1. LaCoAl4 (Cmcm): r2SCAN electron occupation of the 5d subshell per lanthanum atom 2.6, La 5d-band center vs. E_F (occupied states) -2.31 eV, electron occupation of the 4f subshell per lanthanum atom 0.2, La 4f-band center vs. E_F (occupied states) -1.47 eV, electron occupation of the 3d subshell per cobalt atom 8.1, Co 3d-band center vs. E_F (occupied states) -1.52 eV
2. CaCuZn6 (P4/mmm): r2SCAN electron occupation of the 3d subshell per copper atom 9.8, Cu 3d-band center vs. E_F (occupied states) -3.39 eV, electron occupation of the 3d subshell per zinc atom 10, Zn 3d-band center vs. E_F (occupied states) -7.43 eV
3. Sc₂Zn₃In (Fmmm, orthorhombic): r2SCAN electron occupation of the 5p subshell per indium atom 3.2, In 5p-band center vs. E_F (occupied states) -2.60 eV
4. AuNb2Se4 (P3m1): r²SCAN+rVV10 electron occupation of the 5d subshell per gold atom 9.7, Au 5d-band center vs. E_F (occupied states) -3.83 eV, electron occupation of the 4d subshell per niobium atom 4.2, Nb 4d-band center vs. E_F (occupied states) -2.65 eV, electron occupation of the 4p subshell per selenium atom 4.3, Se 4p-band center vs. E_F (occupied states) -3.47 eV